Calculations on hexagonal PdZn2Al (P63/mmc) with PET-OMat-S (machine-learned potential) yield a G_VRH of 43.46 GPa, a VRH Young's modulus of 114.5 GPa, a C11 of 189.7 GPa, a C12 of 86.44 GPa, a C13 of 54.82 GPa and a C33 of 173.1 GPa.

With PET-OMat-S (machine-learned potential), we obtain for PbCdSn2Te4 (Imma) a G_VRH of 17.58 GPa, a VRH Young's modulus of 46.01 GPa, a Hill-averaged Poisson ratio of 0.308, a polycrystalline P-wave velocity of 3.053 km/s, a transverse acoustic velocity v_T in polycrystalline form of 1.607 km/s and a Debye temperature from elastic constants of 167.6 K.

With MACE-MPA-0 (machine-learned potential), we obtain for tetragonal Cr13CoIr2 (P4/mmm) a G_VRH of 97.53 GPa, a VRH Young's modulus of 246.9 GPa, a C11 of 272.1 GPa, a C12 of 126.3 GPa, a C13 of 125.5 GPa and a C33 of 282.3 GPa.

Calculations on hexagonal ZrPo (P63/mmc) with WC yield a G_VRH of 47.34 GPa, a VRH Young's modulus of 119.8 GPa, a C11 of 128.7 GPa, a C12 of 45.69 GPa, a C13 of 68.26 GPa and a C33 of 154.4 GPa.